Simulation summary

formula, case, theory, remark, ionization energy [eV]
Bi2Sb2Te3Se3, "sheet, +1.6% biaxial strain in its plane", GGA-PBE, -, 5.41
chromium(III) chloride, free-standing 2D crystal, GGA-PBE, -, 6.75
germanium phosphide, "free-standing 2D crystal, in-plane strain: -1%, biaxial", DFT-LDA, -, 5.82
PbO, sheet, LAK, -, 4.70
ordered Ge0.5Sn0.5Se2, "free-standing 2D crystal, in-plane strain: +1.6%, biaxial", r2SCAN meta-GGA, -, 6.28
copper tungsten sulfide, "free-standing 2D crystal, in-plane strain: +1%, biaxial", HSE06 hybrid DFT, -, 6.44
ordered W0.5Mo0.5Te2, "free-standing 2D crystal, uniaxial strain of +6% parallel to the shortest primitive vector, no Poisson relaxation", GGA-PBE, -, 4.92
Ga6TeSe2S3, "sheet, +1.6% uniaxial strain along a shortest lattice vector", HSE06@PBE, doubtful, 6.49
Ge1 Sb2 Se2 Te2, free-standing 2D crystal, GGA-PBEsol, doubtful, 5.70
hafnium diselenide, free-standing 2D crystal, PBE+SOC, -, 5.23
gallium selenide, "free-standing 2D crystal, lattice parameters set to GaTe values", GGA-PBE, -, 5.57
Se1 Sn1 Te1, free-standing 2D crystal, r²SCAN+D3(BJ)-ATM, doubtful, 5.24
MoSeTe, "sheet, +1% biaxial strain in its plane", r2SCAN meta-GGA, doubtful, 5.73
AlBN2, sheet, PBE+D3, -, 5.29
Mo1 S1 Se1, "free-standing 2D crystal, in-plane strain: -2%, biaxial", GGA-PBE, doubtful, 5.14
CdBr2, sheet, r2SCAN meta-GGA, -, 7.63